Calculated properties

crystal; system; theory; remark; a_iso(¹⁴N) [MHz]; ¹⁴N dipolar HFCC A_dip (A∥ = A_iso + 2A_dip) [MHz]
β-Si3N4; Y incorporated on the Si sublattice, charge +1, spin 1, about Cs symmetry, nucleus: N with 3 Si at 1.74 to 1.78 Å, 2.78 Å from the atom with the most spin, mean of 2 alike; r2SCAN on HSE06 geometries; in a test radical the isotropic part was over 25% off the all-electron value; 5.14; 3.41